DFT results

Interstitial F in TiB2 [P6/mmm] (under 1 bar of F2, if no compound forms) was studied in RPBE on rescaled r2SCAN geometries (remark: not checked against measurements), where its log10 of the fluorine solubility (atoms per host atom) at 100 °C equals -61.2, its log10 of the fluorine solubility (atoms per host atom) at 400 °C equals -36.0 and its log10 of the fluorine solubility (atoms per host atom) at 800 °C equals -24.3.
Interstitial F in ZrSi2 [Cmcm] (under 1 bar of F2, if no compound forms) was studied in RPBE on rescaled r2SCAN geometries (remark: not checked against measurements; beyond the dilute limit, so only a formal value), where its log10 of the fluorine solubility (atoms per host atom) at 100 °C equals -1.0.